Computed values

LAK + Landauer transport gives C at the asymmetric 33.6° grain boundary (-2 -13 5)/(-3 -3 2) (Σ33) in bcc Mo (lowest arrangement found, 2.86 solute atoms per nm²) (remark: the same calculation in r2SCAN missed its lab check on pure metals' clean boundaries; a lower structure may exist) a solute-induced increase in specific grain boundary resistance of 0.182 fΩ m², a specific resistance of 1.07 fΩ m², a mean electron reflection probability for incidence from the (2̄ 1̄3 5) grain of 55.8 %, a mean electron reflection probability for incidence from the (3̄ 3̄ 2) grain of 55.4 % and an areal Landauer conductance of 0.5205 ×10¹⁵ S/m².

PBEsol + Landauer transport predicts that a (113) twin boundary containing interstitial B atoms in TiSi₂ (Strukturbericht C54) (areal solute density 2.79 atoms/nm², lattice parameters ordered a < b < c) (remark: the same calculation in r2SCAN missed its lab check on pure metals' clean boundaries; may not be converged) has a solute-induced increase in specific grain boundary resistance of 0.020 fΩ m², a specific resistance of 1.68 fΩ m², a mean electron reflection probability of 50.2 % and an areal Landauer conductance of 0.2987 ×10¹⁵ S/m².

LAK + Landauer transport gives the fcc Rh Σ11 (113)[11̄0] symmetric tilt GB with Sc at the boundary (dopant on Rh site, 8.35 dopant atoms/nm²) (remark: the same calculation in r2SCAN missed its lab check on pure metals' clean boundaries; may not be converged) a solute-induced increase in specific grain boundary resistance of 0.772 fΩ m², a specific resistance of 0.958 fΩ m², a mean electron reflection probability of 69.5 % and an areal Landauer conductance of 0.7252 ×10¹⁵ S/m².

LAK + Landauer transport gives P impurity at the hcp Ru (202̄1)[12̄10] symmetric tilt GB (dopant on Ru site, 1.39 dopant atoms/nm²) (remark: the same calculation in r2SCAN missed its lab check on pure metals' clean boundaries; may not be converged) a solute-induced increase in specific grain boundary resistance of 0.073 fΩ m², a specific resistance of 0.540 fΩ m², a mean electron reflection probability of 44.9 % and an areal Landauer conductance of 0.8312 ×10¹⁵ S/m².

r2SCAN + Landauer transport predicts that the Σ3 (112) symmetric tilt grain boundary about the [11̄0] axis in CsCl-type NiAl, with Mg substituting for Al (number of solute atoms per unit GB area = 1.24 nm⁻²) (remark: this method missed its lab check on pure metals' clean boundaries; may not be converged) has a solute-induced increase in specific grain boundary resistance of 0.010 fΩ m², a specific resistance of 0.300 fΩ m², a mean electron reflection probability of 23.9 % and an areal Landauer conductance of 0.7969 ×10¹⁵ S/m².

LAK + Landauer transport gives the L12 Al₃Sc Σ5 (210)[001] symmetric tilt boundary with Mo replacing Sc (number of solute atoms per unit GB area = 0.89 nm⁻²) (remark: the same calculation in r2SCAN missed its lab check on pure metals' clean boundaries; may not be converged) a solute-induced increase in specific grain boundary resistance of 0.11 fΩ m², a specific resistance of 1.67 fΩ m², a mean electron reflection probability of 49.0 % and an areal Landauer conductance of 0.2930 ×10¹⁵ S/m².

r2SCAN + Landauer transport predicts that H_i at the Σ5 (310)[001] STGB in RuAl (CsCl type) (number of solute atoms per unit GB area = 1.18 nm⁻²) (remark: this method missed its lab check on pure metals' clean boundaries; may not be converged) has a solute-induced increase in specific grain boundary resistance of -0.2 fΩ m², a specific resistance of 2.18 fΩ m², a mean electron reflection probability of 74.0 % and an areal Landauer conductance of 0.3398 ×10¹⁵ S/m².

r2SCAN + Landauer transport gives the fcc Ir Σ5(001) twist GB with Al solute (dopant on Ir site, 2.71 dopant atoms/nm²) (remark: this method missed its lab check on pure metals' clean boundaries; may not be converged) a solute-induced increase in specific grain boundary resistance of 0.135 fΩ m², a specific resistance of 0.739 fΩ m², a mean electron reflection probability of 60.0 % and an areal Landauer conductance of 0.8114 ×10¹⁵ S/m².

LAK + Landauer transport gives Cl at the Σ11 (332)[1-10] symmetric tilt grain boundary in fcc Cu (substituting for Cu, 3.34 solute atoms per nm²) (remark: the same calculation in r2SCAN missed its lab check on pure metals' clean boundaries; the solute changed the boundary's structure; may not be converged) a solute-induced increase in specific grain boundary resistance of 0.345 fΩ m², a specific resistance of 0.532 fΩ m², a mean electron reflection probability of 37.3 % and an areal Landauer conductance of 0.7024 ×10¹⁵ S/m².

r2SCAN + Landauer transport gives Mg solute at the fcc Al Σ3 (112)[11̄0] STGB (dopant on Al site, 2.56 dopant atoms/nm²) (remark: this method missed its lab check on pure metals' clean boundaries; the solute changed the boundary's structure; may not be converged) a solute-induced increase in specific grain boundary resistance of 0.006 fΩ m², a specific resistance of 0.345 fΩ m², a mean electron reflection probability of 32.8 % and an areal Landauer conductance of 0.9507 ×10¹⁵ S/m².